First-principles data

cubic CaF2; r2SCAN+rVV10; median photon energy of the optical transitions 13.02 eV
Pb2Sn2SeTe3 in Cm; r2SCAN meta-GGA; median photon energy of the optical transitions 1.920 eV
Sn2Ge3STe4 in Cm; SOGGA; median photon energy of the optical transitions 1.841 eV
SiC2N4 in Pn-3m; r2SCAN meta-GGA; median photon energy of the optical transitions 6.736 eV